Calculated properties

## ScB₅N₆ [R32]
PBE+D3(BJ) results
calculated E_gap: 2.26 eV